Calculated properties

Task: estimate the CCSD(T)//ωB97X-D3(BJ) result for the gas-phase ligand-exchange reaction RuF5 + AlH3 → RuHF4 + AlH2F (remark: not checked against measurements; part of the path wasn't followed, so the barrier may be higher; its basis overbinds saddles with such heavy atoms, so the barrier is probably too low).
Answer: transition-state enthalpy at 298 K (relative to the separated reactants, quartet path) -35.5 kJ/mol

Task: estimate the PBE0-D3(BJ)//ωB97X-D3(BJ) result for the gas-phase oxidative addition of H2 to RhH(CO)3 to form RhH3(CO)3 (remark: the same calculation in ωB97M-V missed its lab check on activation energies; a lower saddle may exist).
Answer: H(TS) − ΣH(isolated starting reactants) at 298 K for step 2 of 2 on the singlet path 3.0 kJ/mol

Q: What does r2SCAN-D4//ωB97X-D3(BJ) give for the gas-phase ligand exchange MoO2Br2 + BCl3 → MoO2BrCl + BBrCl2 (remark: not checked against measurements)?
A: The H(TS) − ΣH(isolated starting reactants) at 298 K for step 2 of 2 on the singlet path is 51.3 kJ/mol.

Q: What does CCSD(T)//ωB97X-D3(BJ) give for the gas-phase abstraction CoCl2 + SiH3 → CoCl + SiH3Cl (remark: the same calculation in ωB97M-V missed its lab check on activation energies; the saddle lies below the separated products; part of the path wasn't followed, so the barrier may be higher; its basis overbinds saddles with such heavy atoms, so the barrier is probably too low)?
A: The transition-state enthalpy at 298 K (relative to the separated reactants, triplet path) is -130.3 kJ/mol.

Task: estimate the CCSD(T)//ωB97X-D3(BJ) result for the gas-phase ligand exchange Al(C2H5)3 + AlH3 → AlH(C2H5)2 + AlH2(C2H5) (remark: not checked against measurements).
Answer: H(TS) − ΣH(isolated starting reactants) at 298 K for step 2 of 2 on the singlet path -57.5 kJ/mol

Task: estimate the ωB97M-V//ωB97X-D3(BJ) result for the homogeneous gas-phase silylation step RhCl(CO)2 + SiH2Cl2 → Rh(SiHCl2)(CO)2 + HCl (remark: not checked against measurements; a lower saddle may exist).
Answer: H(TS) − ΣH(isolated starting reactants) at 298 K for step 2 of 2 on the singlet path -1.1 kJ/mol

Task: estimate the ωB97M-V//ωB97X-D3(BJ) result for the gas-phase protolysis Pt(MeCp)(CH3)3 + HCOOH → Pt(HCOO)(MeCp)(CH3)2 + CH4 (remark: this method missed its lab check on activation energies).
Answer: H(TS) − ΣH(isolated starting reactants) at 298 K for step 2 of 2 on the singlet path 133.2 kJ/mol

Task: estimate the ωB97M-V//ωB97X-D3(BJ) result for the gas-phase ligand-exchange reaction WF6 + AlH3 → WHF5 + AlH2F (remark: not checked against measurements).
Answer: H(TS) − ΣH(isolated starting reactants) at 298 K for step 2 of 2 on the singlet path -55.2 kJ/mol

Task: estimate the PBE0-D3(BJ)//ωB97X-D3(BJ) result for the gas-phase silylation Ru(MeCp)2 + SiH4 → Ru(MeCp)(SiH3) + MeCpH (MeCpH: 1-methylcyclopentadiene) (remark: not checked against measurements).
Answer: H(TS) − ΣH(isolated starting reactants) at 298 K for step 2 of 2 on the singlet path 137.7 kJ/mol

Task: estimate the r2SCAN-D4//ωB97X-D3(BJ) result for the gas-phase silylation RhCp(CO)2 + SiH4 → Rh(SiH3)(CO)2 + CpH (remark: not checked against measurements; a lower saddle may exist).
Answer: H(TS) − ΣH(isolated starting reactants) at 298 K for step 1 of 2 on the singlet path 121.7 kJ/mol

Q: What does ωB97M-V//ωB97X-D3(BJ) give for the gas-phase reaction RuCp2 + Si(NH2)4 → Ru(NH2)Cp + Si(NH2)3(cyclo[CHCHCHCHCH]) (second reactant: a molecular model of an amino group; surface modeled: silicon nitride) (remark: not checked against measurements; another of the model's groups binds in the highest saddle, which may lie too low)?
A: The H(TS) − ΣH(isolated starting reactants) at 298 K for step 2 of 2 on the singlet path is 276.9 kJ/mol.

Q: What does ωB97M-V//ωB97X-D3(BJ) give for the gas-phase ligand-exchange reaction Rh(CH2CHCH2)(CO)2 + AlCl3 → RhCl(CO)2 + Al(CH2CHCH2)Cl2 (remark: not checked against measurements)?
A: The H(TS) − ΣH(isolated starting reactants) at 298 K for step 1 of 2 on the singlet path is -28.4 kJ/mol.